Calculated properties

When the etch step (*O)SiF3 + COF2(g) → *OCOF + SiF4(g) (COF2 breaking the last Si-O back bond; once the site has reacted with 1 HF) on α-quartz SiO2(0001) with 9.7 F per nm² (1.44 nm² cell) is calculated with HSE06-D3(BJ)//r2SCAN+rVV10 (remark: not checked against measurements), the adsorption energy before reaction (negative if bound) is -0.22 eV, the reaction energy (from the separated reactants to the separated products) is -0.19 eV, the reaction energy (from the separated reactants to the adsorbed products, before desorption) is -0.42 eV and the desorption energy of the gaseous product is 0.23 eV.
When the etch step (*Si)2SiBr2 + HBr(g) → (*Si)SiBr3 + *SiH (HBr breaking the Si-Si back bond; once the site has reacted with 1 HBr) on Si(100)-(2×1), with one H on each dimer atom (1.18 nm² cell) is calculated with HSE06-D3(BJ)//r2SCAN+rVV10 with a ωB97M-V cluster correction (remark: not checked against measurements), the adsorption energy before reaction (negative if bound) is -0.19 eV and the reaction energy (from the separated reactants to the product) is -0.61 eV.